Calculated properties

TaIr [Pmma]; LAK (remark: not checked against measurements; the lattice has imaginary phonons at 295 K in one or more functionals); ballistic conductance per unit area across the (111) plane: 0.962 ×10¹⁵ S/m²; ballistic conductance per area, mean over all planes: 0.838 ×10¹⁵ S/m²